Calculated properties

* wurtzite cadmium selenide in P6_3mc, #186, Re-for-Cd substitution: DD-RSH-CAM nearest-neighbour distance dNN of Re (neighbour: Se), charge +3 2.35 Å, displacement of Re from the lattice site in charge state +3 0.02 Å, nearest-neighbour distance dNN of Re (neighbour: Se), charge +2 2.37 Å, displacement of Re from the lattice site in charge state +2 0.01 Å, nearest-neighbour distance dNN of Re (neighbour: Se), charge +1 2.49 Å, displacement of Re from the lattice site in charge state +1 0.03 Å